[transition-state theory on HSE06-D3(BJ)//r2SCAN+rVV10] hydroxylated monoclinic ZrO2(-111), with 4.5 bridging OH per nm², reaction [C4H10O3P]H* + Hf(NMe2)4 → [C4H10O3P]Hf(NMe2)3* + HNMe2 (Hf(NMe2)4 = tetrakis(dimethylamido)hafnium) at a full inhibitor layer of butylphosphonic acid (bound by BuPO3H2 + OH* → PC4H10O3* + H2O; 4.5 per nm²), 1.33 nm² cell, gas at 10 Pa (remark: not checked against measurements; a product has no bond to the surface, and might desorb; an unconfirmed saddle; other bonds change too; the reference layer relaxed to a lower form; the separated products may be too high; with estimated vibrations): log10 of the net rate per site in s⁻¹ at 150 °C, for this reaction in the absence of competing ones = -4.3, log10 of the net rate per site in s⁻¹ at 250 °C, for this reaction in the absence of competing ones = -4.5, log10 of the net rate per site in s⁻¹ at 350 °C, for this reaction in the absence of competing ones = -4.6
[transition-state theory on r2SCAN+rVV10] amorphous SiO2 with 4.1 OH per nm², reaction O-[C3H9Si]* + ZrCl4 → O-ZrCl3* + [C3H9Si]Cl at a full inhibitor layer of (dimethylamino)trimethylsilane (bound by SiMe3(NMe2) + H* → SiC3H9* + C2H7N; 2.8 per nm²), 1.45 nm² cell, gas at 10 Pa (remark: not checked against measurements; one patch of a glass that a learned potential made; the slab has a lower form; with estimated vibrations): log10 of the net rate per site in s⁻¹ at 150 °C, for this reaction in the absence of competing ones = -15.5, log10 of the net rate per site in s⁻¹ at 250 °C, for this reaction in the absence of competing ones = -12.8, log10 of the net rate per site in s⁻¹ at 350 °C, for this reaction in the absence of competing ones = -10.9
[transition-state theory on optB88-vdW//r2SCAN+rVV10] amorphous Al2O3 with 7.2 OH/nm², reaction O-H* + Mo(NtBu)2(NMe2)2 → O-Mo(NtBu)2(NMe2)* + HNMe2 (Mo(NtBu)2(NMe2)2 = bis(tert-butylimido)bis(dimethylamido)molybdenum) at a full inhibitor layer of acetylacetone (enol) (bound by Hacac + OH* → C5H7O2* + H2O; 3.6 per nm²), less one molecule per cell,, 1.11 nm² cell, gas at 10 Pa (remark: not checked against measurements; a lower path may exist; crowded by its periodic images; one patch of a glass that a learned potential made; the slab has a lower form; with estimated vibrations): log10 of the net rate per site in s⁻¹ at 150 °C, for this reaction in the absence of competing ones = -15.1, log10 of the net rate per site in s⁻¹ at 250 °C, for this reaction in the absence of competing ones = -13.1, log10 of the net rate per site in s⁻¹ at 350 °C, for this reaction in the absence of competing ones = -12.2
[transition-state theory on optB88-vdW//r2SCAN+rVV10] amorphous HfO2 with 6.7 OH/nm², reaction O-H* + Hf(OtBu)4 → O-Hf(OtBu)3* + tBuOH (Hf(OtBu)4 = tetrakis(tert-butoxo)hafnium) at a full inhibitor layer of (dimethylamino)trimethylsilane (bound by SiMe3(NMe2) + H* → SiC3H9* + C2H7N; 2.5 per nm²), 1.19 nm² cell, gas at 10 Pa (remark: not checked against measurements; a surface atom is drawn up, over an unknown barrier; crowded by its periodic images; from a constrained structure, not a true saddle; one patch of a glass that a learned potential made; the top may be a constrained point on the way into the layer; with estimated vibrations): log10 of the net rate per site in s⁻¹ at 150 °C, for this reaction in the absence of competing ones = -7.4, log10 of the net rate per site in s⁻¹ at 250 °C, for this reaction in the absence of competing ones = -7.6, log10 of the net rate per site in s⁻¹ at 350 °C, for this reaction in the absence of competing ones = -7.7